r²SCAN predicts that Cu on Hf's site in HfZrO4 (Pc) (polar orthorhombic phase, Hf and Zr in alternate (001) planes, charge -3, atom: O with 1 Hf at 1.98 Å, 1 Zr at 2.05 Å and 1 Cu at 2.11 Å, 2.1 Å from the defect) has a net Bader charge on O in the ground state of -1.28 e and an O Bader charge variation ΔQ with respect to the perfect lattice of 0.05 e.
PBEsol on r2SCAN geometries predicts that Au on Ti's site in amorphous TiSi (mean over sites) (remark: not checked against measurements; a learned potential made the glass; only 1 site gave a value; sites were chosen for an easy hop of the host's atom) has a hopping barrier to a neighbouring vacant Ti site of 0.49 eV.
HSE06-D3(BJ)//r2SCAN+rVV10 predicts that the reaction H* + H* → H2(g) (recombinative desorption) at two neighbouring rebonded atoms at a step's foot (Si-H and Si-H) on otherwise Cl-covered Si(001)-2×1 with rebonded SB steps (4.73 nm² cell) (remark: not checked against measurements) has a ΔE_rxn (separated products) of 2.37 eV, a ΔE(ads. products), pre-desorption reaction energy of 2.28 eV and a desorption energy of the gaseous product of 0.08 eV.
harmonic transition-state theory on rev-vdW-DF2 predicts that the reaction step from RhCl(PF3)2* and Al(CH3)2* to Al(CH3)2Cl* and Rh(PF3)2* on the Rh(211) facet (remark: this method missed its lab check on barriers; the barrier may be far too high, as the path may not begin at the reactant's lowest pose; only an estimate, as no saddle converged) has a log10(k_rev/s⁻¹) at 300 °C, per site at unit coverages of 4.1.
ωB97M-V//ωB97X-D3(BJ) predicts that the gas-phase dissociative electron attachment e⁻ + AlBr3(PMe3) → AlBr2(PMe3) + Br⁻ (remark: not checked against measurements) has a thermodynamic threshold (T = 0 K) of 1.32 eV.
DD-RSH-CAM gives a tantalum atom occupying a carbon lattice site in 4H-SiC (site 2a, first coordination shell 4 × Si, average site–Si distance 1.89 Å) a Ta–C nearest-neighbour bond length for charge +3 of 2.09 Å, a distance of the Ta atom from the lattice site, charge +3 of 1.39 Å, a Ta–C nearest-neighbour bond length for charge +2 of 2.29 Å, a distance of the Ta atom from the lattice site, charge +2 of 0.95 Å, a Ta–Si nearest-neighbour bond length for charge +1 of 2.29 Å and a distance of the Ta atom from the lattice site, charge +1 of 0.96 Å.
HSE06 on r2SCAN geometries predicts that an H atom (neighbours Ga at 1.64 Å (which has 3 O), In at 2.08 Å (5 O), Zn at 2.25 Å (4 O); nearest O at 2.58 and 2.63 Å) at an O vacancy holding one H (charge +1; as H on metal; the missing O was bonded to 1 In, 1 Ga and 1 Zn; nearest metals Ga at 1.7 Å, Zn at 2.1 Å, In at 2.1 Å, In at 3.6 Å and In at 3.8 Å) in a-InGaZnO (In:Ga:Zn = 2:1:1) (remark: such values missed their lab check, which had only other elements; a learned potential made the glass) has a nuclear quadrupole coupling constant C_Q of ²H of 0.072 MHz and an electric field gradient asymmetry parameter of 0.27.
HSE predicts that P42/nmc tetragonal HfO2 containing 6.25% carbon on the metal sites (relaxed lattice parameters and positions (zero stress), one Hf30C2O64 SQS, no configurational averaging) (remark: not checked against measurements; the tetragonal cell is distorted, and is tetragonal only on average) has a calculated energy gap (counting any defect levels) of 5.81 eV.
r2SCAN+rVV10 gives the (110) surface of rock salt (Fm-3m) MgO (with water at a chemical potential of -1.5 eV from a free molecule's energy at 0 K, lowest termination found) (remark: this method missed its lab check) a surface energy of 1.74 J/m².
HISS + transition-state theory with r2SCAN prefactors predicts that an O vacancy occupied by two H in amorphous In-Ga-Zn oxide with In:Ga:Zn = 1:3:2 (site average) (remark: a learned potential made the glass; not checked against measurements) has a log10 of the rate per second for two H on metal sites converting to one H on metal and a hydroxyl, lowest-barrier path, charge 0, at 100 °C of -7.8, a log10 of the rate per second for two H on metal sites converting to one H on metal and a hydroxyl, lowest-barrier path, charge 0, at 250 °C of -1.7 and a log10 of the rate per second for two H on metal sites converting to one H on metal and a hydroxyl, lowest-barrier path, charge 0, at 400 °C of 1.8.
LC-ωPBE-D3(BJ)/SMD//B3LYP-D4 gives the aqueous cleavage of the Y-O bond of YCl2(H2O)-OY(OH)2(H2O) (a cluster model of Y2O3) by water (3 further explicit waters, in pure water, hydrolysis) (remark: this method missed its lab check; the metal has fewer neighbors than in many solids, so may react far more easily than its film; the metal may hold too few waters; ωB97M-V's barriers on metals are below measured ones; forms with a further bridge, which can be much lower, were left out) a Δ‡G at 25 °C (greatest increase from the reactants or any preceding local minimum) of 35.7 kJ/mol and a per-bond log10 TST rate (rate in s⁻¹) in water alone at T = 25 °C of 6.5.
HSE06 (relaxed in HSE06) gives low-density amorphous InGaZnO4 (5.24 g/cm³) with one O atom replaced by F (4-fold O site, pre-defect distances 2.02/2.04 Å to Zn and 2.22/2.23 Å to In) (remark: a learned potential made the glass; not checked against measurements; one site in one model) a (+/−) thermodynamic transition level below the conduction band edge of -0.47 eV.
RPBE//r2SCAN+rVV10 predicts that the etch step (*O)3Si(NH2) + H2O(g) → (*O)2Si(NH2)(OH) + *OH (H2O breaking the Si-O back bond) on α-cristobalite SiO2(101) with 4.9 single silanols per nm² (1.63 nm² cell) (remark: r2SCAN+rVV10 missed its lab check on barriers) has a ΔE‡ relative to the adsorbed reactants of 1.79 eV, a ΔETS vs. isolated reactants of 1.50 eV and a ΔE‡_rev of 0.34 eV.
scalar-relativistic PBE0 gives a pair of neutral S and Se atoms in vacuum (most stable electronic state found, E = 0 for the dissociated atoms) (remark: not checked against measurements) an interaction energy ΔE_int at 1.8 Å of -3.074 eV and an interaction energy ΔE_int at 2 Å of -4.076 eV.
optB88-vdW//rev-vdW-DF2 predicts that the reaction Hdmpd* → dmpd* + H* on Ru(10-15) (Hdmpd: 2,4-dimethyl-1,3-pentadiene, dmpd: 2,4-dimethylpentadienyl) (remark: the same calculation in rev-vdW-DF2 missed its lab check) has an activation energy from the adsorbed reactant of 0.29 eV and a TS energy vs. gas-phase reactant of -2.88 eV.
CCSD(T)//ωB97X-D3(BJ) gives the gas-phase electron-impact dissociative ionization e + GeHBr → GeH⁺ + Br + 2e (remark: not checked against measurements) a thermodynamic threshold (T = 0 K) of 11.16 eV.